{"formula": "low cristobalite (silica)", "case": "(001) slab, 8.9 Å film", "xc": "HSE06", "conduction band minimum below the vacuum level [eV]": 4.14, "measured": "SiO2 (phase not stated): electron affinity 0.9 eV"}
{"formula": "Sr2SbVO6", "sg": "Amm2", "xc": "PBEsol", "density of electronic states g(E) within roughly 0.4 eV on either side of the Fermi level [states/eV per atom]": 0.247, "spin polarisation of the electronic states near the Fermi level [%]": 65.84, "maximum site-projected spin moment [μB]": 0.486}